AlGa2NP2 [I-4m2] was studied in GGA-PBEsol (remark: doubtful), where its static dielectric constant equals 14.
As measured, unstrained ZnS (β, F-43m) has a static permittivity of 8.3. Within GGA-PBEsol, 10H-ZnS ((0001) biaxial strain, ε_∥ = -2.4%, ε_⊥ = 0) is found to have a static dielectric constant of 8.